Simulation summary

theta-aluminium oxide, complex of a fluorine-on-oxygen substitution and an interstitial hydrogen atom, charge +1, spin 1/2, on the O site with 3 Al at a mean 1.83 Å, about C1 symmetry, nucleus: O with 1 H at 1.44 Å and 3 Al at 1.79 to 1.94 Å, 1.44 Å from the atom with the most spin by DFT-HSE06 (remark: this charge is never the stable one) -> principal ¹⁷O hyperfine value (smallest in size) -127 MHz, principal ¹⁷O hyperfine value (middle in size) -127 MHz, principal ¹⁷O hyperfine value (largest in size) -236 MHz, core-polarization part of the isotropic ¹⁷O hyperfine coupling 28.9 MHz